Calculated properties

- Bi4SiTe7 in P-3m1, Te vacancy, site 2c at 0 0 0.22: r²SCAN+rVV10 with HSE06 band edges (remark: further charges may be stable; By its imaginary polar vibration the perfect crystal would distort at 0 K, and these numbers are for the undistorted form) (0/2+) charge transition level above the VBM 0.43 eV, (0/2+) charge transition level below the CBM 0.49 eV, (2-/0) charge transition level above the VBM 0.58 eV, (2-/0) charge transition level below the CBM 0.34 eV
- TmFe2O4 in R-3m: DFT-r2SCAN volume 12.1 Å³ per atom
- huntite-type YAl3(BO3)4, H interstitial, under the most favorable growth conditions for the defect: r²SCAN with HSE06 band edges defect formation energy at the valence band maximum (q = +1) -1.88 eV, defect formation energy at the valence band maximum (q = -1) 6.39 eV
- (010) alpha-TiO surface in C2/m, outermost layer TiO, subsurface TiO: DFT-r2SCAN WF 2.67 eV [experimental value: TiO (phase not stated): work function = 4.7 eV (photoemission spectroscopy)]
- (010) orthorhombic YPdGa2 surface in Cmcm, outermost layer Y, subsurface 2 Ga: DFT-r2SCAN surface energy σ 1.22 J/m2
- monoclinic Ca3Al2P4 in C2/c, H interstitial, under the most favorable growth conditions for the defect: r²SCAN with HSE06 band edges formation energy (E_F = E_g/2) 1.53 eV
- rhombohedral LaCuPI in R-3m: r²SCAN+rVV10 ionization potential (IP) of the isolated layer 5.02 eV, electron affinity of an isolated layer 3.96 eV, vertical distance between the top and bottom atoms of a layer 10.63 Å, strain ε of the layer when freed from the bulk 0.0 %, stacking period per layer in the parent crystal 14.09 Å, shortest interatomic distance between layers 4.21 Å
- (001) tetragonal MgCd4Te5 surface in I-4m2, outermost layer a half-occupied layer of Cd, subsurface Te, Cd, Te, Cd, Te and Cd, from the bulk band edges: r²SCAN+rVV10 ionization energy 5.41 eV
- (0001) trigonal SrAl2Si2 surface in P-3m1, outermost layer a half-occupied layer of Sr, subsurface Si: DFT-r2SCAN mean of the two principal surface stresses (tension positive) 0.3 N/m
- Ba2CoSi2O7 in P-421m, (100) surface, ending in O over Ba, from the bulk band edges: r²SCAN+U ionization energy 5.45 eV
- orthorhombic SrMg2Ag in Cmcm, one silver and one magnesium atom with their lattice sites swapped, charge: 0: DFT-r2SCAN swap energy ΔE_swap for two nearby atoms 0.88 eV
- (10-1) monoclinic Sr2FeTaO6 surface in P2_1/c, outermost layer 2 O, subsurface O, from the bulk band edges: r²SCAN+U electron affinity (EA) 3.78 eV
- Sc6Pd7Al16 in Fm-3m, (110) surface, ending in 2 Al over 2 Sc: DFT-r2SCAN WF 4.02 eV
- C in R-3m: r²SCAN+rVV10 exfoliation energy per unit area 22.3 meV Å⁻², E_exfol/atom 58 meV/atom, work function of the layer 4.26 eV, vertical distance between the top and bottom atoms of a layer 0 Å, strain ε of the layer when freed from the bulk 0.0 %
- SrSc2(SeO3)4 in P-1, Sr on Sc's site, site 1e at 0.5 0.5 0: r²SCAN with HSE06 band edges (remark: further charges may be stable) number of unpaired spins in charge state 0 1, number of unpaired spins in charge state -1 0.00
- orthorhombic Ba4MgSi2N6 in Fddd, Ba vacancy, 16g site at (0.12, 0.12, 0.47): r²SCAN with HSE06 band edges (remark: further charges may be stable) (2-/1-) charge transition level above the VBM 0.71 eV, (2-/1-) charge transition level below the CBM 1.85 eV
- A7 Sb, As in dilute solid solution: r²SCAN+rVV10 (remark: it replaces Sb) E_sol relative to the pure solute element 0.10 eV, enthalpy of dissolution per solute atom at saturation 0.13 eV, solute relaxation volume -9.3 Å³ per solute atom
- (041) orthorhombic ZnInF3 surface in Cmcm, outermost layer F, subsurface In, Zn, F and F, from the bulk band edges: r²SCAN+rVV10 ionization energy 5.16 eV
- orthorhombic Al2GeO4F2 in Pnma, antisite Ge on the Al sublattice: DFT-HSE06 (1-/1+) charge transition level above the VBM 5.21 eV, (1-/1+) charge transition level below the CBM 1.26 eV
- defect chalcopyrite ZnGa2S4, Al on the Zn site: r²SCAN with HSE06 band edges number of unpaired spins in charge state +1 0.00, number of unpaired spins in charge state 0 1, number of unpaired spins in charge state -1 0.00
- (112) tetragonal BaAl4 surface in I4/mmm, outermost layer Al, subsurface BaAl2: DFT-r2SCAN mean of the two principal surface stresses (tension positive) 1.3 N/m
- orthorhombic HfSnS3 in Pnma, S self-interstitial: r²SCAN+rVV10 with HSE06 band edges (remark: further charges may be stable) (2-/0) charge transition level above the VBM 1.28 eV, (2-/0) charge transition level below the CBM 0.39 eV
- trigonal DyAl3Cl12 in P3_112, Si on the Al site, 6c position, (x, y, z) = (0.03, 0.44, 0.27), growth chemical potentials minimizing the defect's E_form: r²SCAN+rVV10 with HSE06 band edges (remark: further charges may be stable) formation energy (E_F = E_g/2) 0.67 eV
- SrPtCuGa2 in P4/nmm, (001) surface, ending in Sr over Pt: DFT-r2SCAN WF 2.09 eV